First-principles data

At the r²SCAN level, ScPd5 (Cmmm) shows a R(450 nm) of 60 %, a R(550 nm) of 53 %, a R(633 nm) of 52 % and a R(650 nm) of 54 %.
According to r²SCAN, Hf2ZrPd4Sb4 (I-42m) has a magnitude of the Zr quadrupole coupling constant of 7.77 MHz and a highest zero-field quadrupole resonance frequency of the Zr nuclei of 2.33 MHz.
According to r²SCAN, Mg5InGa (C2/c, no. 15) has a CIE 1976 lightness of 93, a CIELAB red-green coordinate a* of 0.00, a CIELAB b* (+ yellow, − blue) of -1 and a chroma in the CIE L*a*b* colour space of 1.
At the r2SCAN+U shifted to the HSE06 gap level, Rb2CrSnF6 (C2/m, no. 12) shows a static refractive index n(0) of 1.63, an ε_∞ of 2.67, a n(589 nm) of 1.67, a Δn (long-wavelength limit) of 0.046, an optical birefringence at 589 nm of 0.060 and an Abbe number of 24.